{"formula": "FeSi-type PdAl(110) surface", "case": "3.4 Å film", "xc": "hybrid DFT (HSE06)", "remark": "doubtful: it includes the strain energy of another functional's geometry", "γ_surf [J/m2]": 1.74}